Computed values

Compound	Space group	Case	Functional	Remark	Result
Hf2ZrTiO8	I-4	-	PBEsol	-	lattice parameter a 5.007 Å; c-axis lattice parameter 10.36 Å; volumetric mass density 7.981 g cm⁻³; average nearest-neighbour interatomic distance 1.973 Å; shortest center-to-vertex distance in the Ti coordination polyhedron 1.850 Å; maximum first-shell Ti–neighbour separation r_max 1.850 Å
MnFeNi6	P4/mmm	-	PW91	-	near-Fermi-level density of states (DOS, window half-width ≈ 0.2 eV) 0.732 states/eV per atom; spin polarisation near the Fermi level -37.84 %; maximum local spin moment 3.328 μ_B
KCuCl2	P4/mmm	-	PBE	-	minimum optical phonon frequency ω_min at the Γ point (imaginary modes negative) -144.2 cm⁻¹
NiAgCu2	I-4m2	uniaxial strain ε = +1.2% along [110]	PBEsol	-	near-Fermi-level density of states (DOS, window half-width ≈ 0.2 eV) 0.468 states/eV per atom; ⟨vF⟩ 5.773 10⁵ m/s; E_strain 0.738 meV atom⁻¹; uniaxial stress (tension positive) 1.503 GPa
Au2Cu	P-3m1	+1.5% biaxial strain in (0001), no Poisson relaxation	PBE	-	near-Fermi-level density of states (DOS, window half-width ≈ 0.2 eV) 0.296 states/eV per atom; ⟨vF⟩ 11.19 10⁵ m/s; E_strain 5.493 meV atom⁻¹
B8N7P	Cm	uniaxial strain ε = +1.6% along [100]	GFN1-xTB (tight binding)	-	E_strain 3.899 meV atom⁻¹; uniaxial stress (tension positive) 11.65 GPa
Ni3Si	Pm-3m	-	LDA	doubtful	near-Fermi-level density of states (DOS, window half-width ≈ 0.2 eV) 0.426 states/eV per atom
FeCo2	P-3m1	-	PW91	-	near-Fermi-level density of states (DOS, window half-width ≈ 0.2 eV) 1.063 states/eV per atom; ⟨vF⟩ 2.965 10⁵ m/s; spin polarisation near the Fermi level -44.43 %; maximum local spin moment 2.295 μ_B
RuTeSe	Pmn2_1	-	PBEsol	-	volumetric mass density 8.420 g cm⁻³; average nearest-neighbour interatomic distance 2.500 Å; lattice parameter a 3.893 Å; lattice constant b 6.163 Å; c-axis lattice parameter 5.057 Å; ⟨d⟩ from the Ru site to its 6 NNs 2.542 Å
Au3In5Sn3Sb	Amm2	-0.75% (001) biaxial strain	MACE-MPA-0 (machine-learned potential)	-	average volume per atom 27.0 Å3/atom
moissanite-6H (SiC)	-	initial space group P63mc, form 2	PBE	doubtful: it includes the strain energy of another functional's geometry	ΔE (vs. R3m phase) -0.43 meV atom⁻¹
BAl5As6	Pmm2	-	PBEsol	-	orientationally averaged effective hole mass (harmonic average) 0.207 mₑ
Ni3Au5	P4mm	-	PET-OMat-S (machine-learned potential)	-	bulk modulus K 152 GPa
SnZrSe2Te2	-	atomically thin sheet, +2.4% equibiaxial in-plane strain	LDA	-	electron work function 5.96 eV
Mn2HgCd	Fm-3m	+2.4% [111] uniaxial strain, lateral dimensions fixed	PET-OMat-S (machine-learned potential)	-	E_strain 4.476 meV atom⁻¹; uniaxial stress (tension positive) 3.162 GPa
CdSiS3	-	atomically thin sheet	LDA	doubtful	electron work function 5.05 eV